Calculated properties

* InGa$_6$P$_7$ (space group Imm2): AM05 reciprocal of the direction-averaged inverse hole effective mass 0.252 m₀
* Zn3LaAl8 (space group P3m1), on the lattice of Mg3LaAl8: r²SCAN-L D(E) averaged from about 0.4 eV below to about 0.4 eV above E$_F$ 0.457 states/eV per atom
* Mg2LaAg (space group F-43m): MS2 D(E) averaged from about 0.2 eV below to about 0.2 eV above E$_F$ 0.507 states/eV per atom, Fermi-surface average of v$_F$ 3.493 10⁵ m/s
* Ni$_4$MnCu$_3$ (space group Fmm2): AM05 D(E) averaged from about 0.4 eV below to about 0.4 eV above E$_F$ 1.090 states/eV per atom, degree of spin polarisation around E$_F$ -22.08 %, largest atomic spin magnetic moment 3.281 μB